Simulation summary

Calculations on anatase TiO$_{2}$ co-doped with 1 Sc on Ti and 1 F on O sites per 16 formula units (lowest-energy config. found, stress = 0, s.g. Pmm2, ideal-anatase axes a ≤ b) with r2SCAN+rVV10 (remark: not checked against measurements; includes local shifts around the defects) yield a mean polar displacement of Ti along a of 0.000 Å, a mean polar displacement of Ti along b of 0.000 Å, a mean polar displacement of Ti along c of 0.012 Å and an ionic polarization from formal charges of 1.6 μC/cm².
With r2SCAN, we obtain for an O atom (bonded to 2 In and 2 Ga; 3.17 Å from the defect) at an O vacancy holding one H (charge +1; as H on metal; the missing O was bonded to 1 In, 1 Ga and 1 Zn; nearest metals Zn at 1.8 Å, Ga at 2.2 Å, In at 2.2 Å, Ga at 3.2 Å and Zn at 3.7 Å) in amorphous InGaZnO4 of low density (4.75 g/cm³) (remark: not checked against measurements; a learned potential made the glass; without the cell's charged background, about 0.2 eV higher per unit of positive charge; with the core hole its sign may differ) an initial-state O 1s binding-energy shift (relative to its element's mean in the defect-free film) of 0.38 eV and an initial-state O 1s binding-energy shift (relative to the same atom without the defect) of 0.03 eV.
Calculations on the reaction Si-C + HF → Si-F + H-C of one molecule with one Si-C bond in SiOCN (amorphous, 11 at% H, model formula Si$_{40}$O$_{40}$N$_{18}$C$_{10}$H$_{14}$) (site selected for a low-lying product state, Si–C distance 1.98 Å, first shell of 3 O and 1 C for the attacked Si, 2 H and 2 Si for the leaving C, Si–C–neighbor angles 101°, 102°, 140°) with PBE0-D3(BJ) on r2SCAN+rVV10 geometries (remark: the glass is a bond-switching model) yield a calculated gap of the cell at Γ (before the molecule comes) of 6.46 eV, a calculated gap of the cell at Γ (with the molecule beside it, before it reacts) of 6.48 eV, a calculated gap of the cell at Γ (at the transition state) of 6.31 eV and a calculated gap of the cell at Γ (in the product) of 6.56 eV.
With r2SCAN ΔSCF, we obtain for an In atom (with a share of the trapped electrons; neighbours O at 2.10, 2.25, 2.27 and 2.29 Å; nearest metal Ga at 2.88 Å; 1.88 Å from the defect) at an O vacancy (charge 0; the missing O was bonded to 2 In and 2 Ga; nearest metals In at 1.9 Å, Ga at 2.2 Å, In at 2.3 Å, Ga at 2.4 Å and In at 2.9 Å) in amorphous mixed oxide of indium, gallium and zinc in the atomic proportions 3:2:1 (remark: not checked against measurements; a learned potential made the glass) a core-level In 3d binding-energy shift (relative to its element's mean in the defect-free film) of -0.70 eV.
With ωB97M(2) with measured sublimation enthalpies and rev-vdW-DF2's formation energy of the solid, we obtain for the reaction RuCl2(CO)3(g) + 4 [AlH(CH3)2]2(g) → RuAl6(s) + 2 AlCl(g) + 3 CO(g) + 4 H2(g) + 16 CH3(g) (remark: the same calculation in ωB97M-V missed its lab check) a reaction enthalpy at 298 K of 30.59 eV.
With r2SCAN+rVV10//rev-vdW-DF2, we obtain for the surface reaction CH$_{2}$NH$_{2}$(a) → CH$_{2}$(a) + NH$_{2}$(a) on ZrSi$_{2}$(021) terminated by Si (cell with c < a < b) (remark: the same calculation in rev-vdW-DF2 missed its lab check) an activation barrier from the adsorbed reactant of 1.73 eV.
With r2SCAN+rVV10 with HSE06 band edges, we obtain for the Br$_\text{Se}$ defect in 2H-molybdenum(IV) selenide (remark: such peaks were too low in GaN; this method missed its lab check on levels) an emission peak if radiative (hole capture at charge 0) of 0.95 eV.
Calculations on the Mo$_\text{Si}$ defect in orthorhombic Si$_{2}$ON$_{2}$ (disilicon dinitride oxide) (Cmc2$_{1}$) with r2SCAN with HSE06 band edges (remark: less sure for a partly filled d or f shell; the host's gap may be too narrow) yield a transition level above valence band (+2/+1) of 1.17 eV, a transition level below conduction band (+2/+1) of 5.45 eV, a transition level above valence band (+1/0) of 2.54 eV, a transition level below conduction band (+1/0) of 4.07 eV, a transition level above valence band (0/-1) of 4.97 eV and a transition level below conduction band (0/-1) of 1.65 eV.
Calculations on the reaction Ru(dmbd)(CO)3 → Ru(dmbd)(CO)2* + CO* (Ru(dmbd)(CO)3 = tricarbonyl(2,3-dimethylbutadiene)ruthenium) at a full inhibitor layer of (dimethylamino)trimethylsilane (bound by SiMe3(NMe2) → SiC5H14N* + ½ H2; 1.9 per nm²) on bare Ru(0001) (1.57 nm² cell) with optB88-vdW//r2SCAN+rVV10 (remark: not checked against measurements; from a constrained structure, not a true saddle; the inhibitors move aside, over an unknown barrier; the top may be a constrained point on the way into the layer) yield a transition-state energy (relative to the separated reactants) of 0.41 eV.
With rev-vdW-DF2, we obtain for the Si-terminated CoSi$_{2}$(111) slab with Zr substituted at one Si site 4.5 Å below the surface (remark: this method missed its lab check on pure metals; the thin clean slab is slightly more stable with its upper planes slid) a substitution energy (Zr taken from solid Zr, Si returned to solid Si) of 0.43 eV and a segregation energy (from the like site 6.1 Å deep, negative if this site is favored) of -0.02 eV.
With PBE0-D3(BJ)/SMD//B3LYP-D4, we obtain for the aqueous cleavage of the Ga-As bond of Ga(OH)2(H2O)-AsH2 (a cluster model of GaAs) by acid hydrolysis with H3O⁺ (2 further explicit waters, etchant at 1 mol/L, hydrolysis) (remark: this method missed its lab check; the change with temperature is unreliable; the metal has fewer neighbors than in many solids, so may react far more easily than its film; the metal may hold too few waters; ωB97M-V's barriers on metals are below measured ones) a log10 of the Eyring rate per bond in s⁻¹ (80 °C, 1 mol/L of etchant) of 3.6 and a log10 of the Eyring rate per bond in s⁻¹ (160 °C, 1 mol/L of etchant) of 5.3.
Calculations on H2 adsorbed on a full inhibitor layer of pyridine (bound by pyridine → C5H4N* + ½ H2; 4.5 per nm²) on pristine (100) surface of TiN (slab cell with a surface area of 1.78 nm²) with rev-vdW-DF2//r2SCAN+rVV10 (remark: r2SCAN+rVV10 missed its lab check on layers' densities and losses) yield a molecular adsorption energy (negative if bound) of -0.12 eV.
Calculations on the gas-phase dissociation GaMe(OtBu) → GaMe + OtBu with r2SCAN-D4//ωB97X-D3(BJ) (remark: not checked against measurements) yield a bond dissociation energy at 0 K of 2.47 eV.
With r2SCAN, we obtain for Ti replacing Si at the (114)[1$\bar{1}$0] STGB in C11b WSi$_{2}$ (0.82 nm² per solute atom) (remark: not checked against measurements) a Rice-Wang change in the work of separation per solute atom (negative if embrittling) (solute left where the cleavage finds it) of 0.10 eV, a change in the work of separation per area (solute left where the cleavage finds it) of 0.02 J/m² and a free-surface segregation energy from a substitutional site in bulk WSi2 (negative if bound) (solute left where the cleavage finds it) of -1.37 eV.
With r2SCAN+rVV10, we obtain for rutile TiO$_{2}$ codoped with 1 Al_Ti and 1 F_O per 8 f.u. (most energetically favorable configuration examined, (110) film with +2% biaxial misfit strain, symmetry P1) (remark: not checked against measurements) a mean bond length of Al of 1.920 Å, a shortest bond of Al of 1.893 Å, an effective coordination number of Al of 5.9, a largest displacement of Al from its ideal site of 0.04 Å, a mean bond length of Ti of 1.950 Å and a shortest bond of Ti of 1.801 Å.
With optB88-vdW//rev-vdW-DF2, we obtain for the reaction TaF5(g) + 5 AlCl3(g) + 5/2 H2(g) → Ta(s) + 5 AlCl2F(g) + 5 HCl(g) (remark: this method missed its lab check, putting depositions too far uphill) an electronic reaction energy of 4.40 eV, a reaction free energy with each gas at 1 bar (200 °C) of 3.11 eV, a reaction free energy with each gas at 1 bar (300 °C) of 2.84 eV and a reaction free energy with each gas at 1 bar (400 °C) of 2.57 eV.
With harmonic transition-state theory on r2SCAN+rVV10//rev-vdW-DF2, we obtain for the fragmentation SiI$_{2}$CH$_{3}$(a) → CH$_{3}$(a) + SiI$_{2}$(a) on (210)-oriented TiSi with silicon termination (axis convention b < c < a) (remark: the same calculation in rev-vdW-DF2 missed its lab check on barriers; further bonds break past the saddle) a log10 of the forward rate constant in s⁻¹ (200 °C) of -8.1, a log10 of the forward rate constant in s⁻¹ (300 °C) of -4.4 and a log10 of the forward rate constant in s⁻¹ (400 °C) of -1.8.
Calculations on B–O bond cleavage in adsorbed BO, leaving B* and O*, on θ-CuAl$_{2}$(001) with Al termination with rev-vdW-DF2 (remark: not checked against measurements) yield a reaction energy (each species adsorbed separately) of -0.71 eV.
With r2SCAN+rVV10//rev-vdW-DF2, we obtain for the reaction TaBr$_{5}$* + AlH$_{3}$* → AlH$_{3}$Br* + TaBr$_{4}$* on the Al-terminated Al$_{3}$Ta(110) surface (remark: the same calculation in rev-vdW-DF2 missed its lab check) an activation barrier from the separately adsorbed reactants of 1.08 eV.
Calculations on [B(C$_{6}$H$_{5}$O$_{2}$)(OH)$_{2}$] dissolved in water (trigonal planar, singlet, ligand bound by 1 phenolic O, protonated at phenolic O; ligand, in any protonation state: catecholate) with B3LYP-D4/C-PCM with no outer waters yield a bond length from B to the ligand's phenolic O of 1.379 Å and a bond length from B to hydroxide of 1.367 Å.
With rev-vdW-DF2//r2SCAN+rVV10, we obtain for (cyclopentadienyl)tris(dimethylamido)hafnium adsorbed on a full inhibitor layer of bis(dimethylamino)dimethylsilane (bound by SiMe2(NMe2)2 → SiC4H12N* + C2H6N*; 1.3 per nm²) on bare W(110) (1.48 nm² cell) (remark: not checked against measurements) a molecular adsorption energy (negative if bound) of -0.62 eV.
Calculations on bulk polar orthorhombic (Pca21) HfO2 with PBEsol on r2SCAN+rVV10 geometries (remark: not checked against measurements) yield an energy relative to the bulk monoclinic (P21/c) phase of 60.0 meV per cation.
With r2SCAN-D4//ωB97X-D3(BJ), we obtain for dissociative electron capture by gaseous Zr(SiH$_{3}$)Cl$_{3}$ to give Zr(SiH$_{3}$)Cl$_{2}$ + Cl⁻ (remark: not checked against measurements) a thermochemical threshold energy at 0 K of 1.61 eV.
With ωB97M-V/SMD//B3LYP-D4, we obtain for the aqueous cleavage of the Si-H bond of SiH(SiH3)2-H (a cluster model of silicon) by HO2⁻ (keeping its O-O bond) (1 M etchant, 3 more waters treated explicitly, associative channel) (remark: this method missed its lab check) a gas-phase electronic part of the Gibbs energy barrier at 25 °C of -42.1 kJ/mol, a continuum solvation part of the Gibbs energy barrier at 25 °C of 70.8 kJ/mol, a zero-point part of the Gibbs energy barrier at 25 °C of -2.9 kJ/mol, a thermal enthalpy part of the Gibbs energy barrier at 25 °C of -0.5 kJ/mol and an entropic (-TΔS) part of the Gibbs energy barrier at 25 °C of 50.4 kJ/mol.